{"formula": "rhombohedral Zn3Al2Se6", "sg": "R3, No. 146", "xc": "SevenNet-0 (machine-learned potential)", "enthalpy of formation [eV atom⁻¹]": -0.78}
{"formula": "trigonal Cs2PuCl6 (dicesium hexachloroplutonate)", "sg": "P-3m1, No. 164", "xc": "HSE06+SOC", "max. atomic spin moment m_s [Bohr magnetons]": 3.638, "largest absolute orbital contribution to an atom's magnetic moment [Bohr magnetons]": 4.176}